Hg(CF3SO3)2·2H2O (P-1) by r2SCAN+rVV10 => nearest-neighbour H–O distance 0.98 Å, nearest-neighbour C–F distance 1.33 Å, nearest-neighbour S–O distance 1.44 Å, nearest-neighbour Hg–O distance 2.13 Å
NbWZr (Imma) by r2SCAN => smallest tungsten–tungsten separation d_min 2.71 Å, nearest-neighbour Nb–W distance 2.73 Å, nearest-neighbour Zr–Nb distance 3.19 Å
Au4CsRb3 (R-3m) by r2SCAN => nearest-neighbour Rb–Au distance 3.52 Å, nearest-neighbour Cs–Au distance 3.61 Å
BaSi3 (P63/mmc) by r2SCAN => smallest silicon–silicon separation d_min 2.46 Å, nearest-neighbour Ba–Si distance 3.43 Å